Simulation summary

ωB97X-D3(BJ) run on transition state of the gas-phase ligand exchange Ir(EtCp)(CO)2 + AlCl3 → IrCl(CO)2 + Al(EtCp)Cl2, singlet path, step 2 of 2 finished: Al–C distance (bond formed in the reaction) = 2.00 Å, Mayer bond order of the Al–C bond formed in the reaction = 1.06
TASK on r2SCAN geometries run on 4H-SiC (P63mc) with Ti on 6.25% of the Si sites (3.0×10²¹ cm⁻³), periodic array of neutral dopants, site beside 4 C (quasi-cubic), at the undoped r2SCAN lattice, site symmetry 3m, no spin-orbit coupling (remark: not checked against measurements; another form is close in energy, and other methods may prefer it) finished: number of free carriers each dopant contributes to the host bands = 0.00
r²SCAN run on (Ca, Zr) co-doped layered hexagonal GaN with 16.7% Ca and 16.7% Zr on the cation sites, layers held flat, clamped to the wurtzite phase's (0001) plane at 0% biaxial strain, one quasi-random Ga32Ca8Zr8N48 cell (remark: not checked against measurements) finished: energy above the wurtzite film = 324.9 meV per formula unit
r2SCAN with half a core hole run on amorphous phase of InGaZnO4 (270 K/ps quench), O atom (neighbours Zn at 1.86 Å (which has 3 O), Ga at 1.92 Å (4 O), Zn at 2.14 Å (5 O), In at 2.27 Å (5 O); 3.47 Å from the defect) at an O vacancy (charge +2; the missing O was bonded to 1 In and 2 Zn; nearest metals Zn at 2.6 Å, Zn at 2.7 Å, In at 3.1 Å, Zn at 3.5 Å and Ga at 3.6 Å), 1 eV broadening, energy scale calibrated to ZnO's measured peak (remark: not checked against measurements; a learned potential made the glass; includes a lasting rearrangement of the glass) finished: σ_peak (O K-edge absorption, 1st of 5 peaks) = 0.98 Mb, cross section at the 2nd of 5 maxima in the O K-edge NEXAFS = 1.01 Mb, O K-edge NEXAFS cross section at the 3rd of 5 maxima = 1.13 Mb, σ_peak (O K-edge, peak 4 of 5) = 0.81 Mb, σ_peak (O K-edge, peak 5 of 5) = 0.45 Mb
rev-vdW-DF2//r2SCAN+rVV10 run on otherwise H-terminated diamond (111) surface, reaction H(g) + SiH2Cl* → SiH2* + HCl(g) (abstraction by a radical) at a surface C atom, a neighbouring C bears H, 0.88 nm² cell (remark: not checked against measurements) finished: energy of adsorption before reaction, with negative values for bound states = -0.12 eV, E_rxn (separated products vs. separated reactants) = -0.17 eV, reaction energy excluding product desorption (separated reactants to adsorbed products) = -0.31 eV, energy required to desorb the gaseous product = 0.14 eV
r2SCAN with semicore states run on amorphous Ga2O3 (a-Ga2O3), O atom (bonded to 3 Ga at 1.83 to 2.07 Å), defect-free, quenched sample 7 (remark: such values missed their lab check; a learned potential made the glass) finished: ¹⁷O quadrupolar coupling constant C_Q = 5.35 MHz
DD-PBE0 on HSE06 geometries run on zinc-blende SiGe (F-43m, #216), Co dopant on a Si site (Co_Si), an ordered alloy, charge 0, spin 1/2, about C3v symmetry, nucleus: Si with 4 Ge at 2.39 to 2.41 Å, 3.97 Å from the atom with the most spin, mean of 3 alike (remark: may be spin-contaminated; the isotropic part lacks core polarization) finished: Fermi-contact hyperfine coupling a for silicon-29 = -19.8 MHz, anisotropic HF interaction constant b for ²⁹Si (defined by A∥ = a + 2b) = -3.08 MHz
RPBE-D3//r2SCAN+rVV10 run on RuO4 adsorbed on aminated monoclinic HfO2(001), with 3.8 bridging NH2 and 3.8 bridging OH per nm², coverage 0.95 per nm², intact (remark: not checked against measurements; the surface is metastable, as it has a lower form) finished: adsorption energy E_ads (negative = exothermic) = -0.65 eV
r2SCAN+rVV10 on rescaled rev-vdW-DF2 geometries run on N penetration into Ru(10-11), the most weakly bound atom of an adsorbed layer of 10.6 N atoms/nm² (7 per cell), with the others left on the surface, from its most stable site up to 2.15 Å deep to that 2.15 to 4.3 Å deep (remark: not checked against measurements) finished: overall classical barrier height (ZPE excluded) = 1.45 eV
r2SCAN+rVV10 run on bare W(110), band of the C-C stretch of CH3 bonded to C (mixed with the C-C stretch of C bonded to three C and Ru; the lower in wavenumber of 2 such; one mode per cell) at the reacting site after the step Ru(dmbd)(CO)3 → Ru(dmbd)(CO)2* + CO* (dmbd = 2,3-dimethylbutadiene), 1.1 nm² cell (remark: such values missed their lab check in r2SCAN+rVV10; the product may have lower forms) finished: harmonic wavenumber = 733 cm-1, harmonic wavenumber after deuteration (H → D) = 649 cm-1
HSE06 (relaxed in HSE06) run on interstitial O2 molecule in 2:1:3 amorphous In-Ga-Zn oxide (ratio In:Ga:Zn), at a site beside a void where it rests at charge 0 as a triplet O2 molecule, with O bonded to no metal, and O bonded to Zn at 2.39 Å, Fermi level at the conduction band minimum, against O2 gas (remark: a learned potential made the glass; not checked against measurements, and a related check on crystals missed; without dispersion; one site in one model) finished: charged-state formation energy (q = -2) = 0.04 eV
ωB97X-D3(BJ) run on reaction of Rh(C5H7O2)(cod) with SiCl4 in the gas phase to give Rh(cod)Cl and SiCl3OC(CH3)(CHC(CH3)(O)), acac: acetylacetonate, cod: 1,5-cyclooctadiene finished: newly formed Rh–Cl bond distance in product 1 = 2.27 Å, Rh–Cl Mayer bond order in the first product (new bond) = 0.83, Hirshfeld stockholder charge on the first product's rhodium atom = 0.36 e, newly formed Si–O bond distance in product 2 = 1.72 Å, Mayer's bond order for the new silicon-oxygen bond in the second-listed product = 1.65, q(Si) (Hirshfeld, second product) = 0.38 e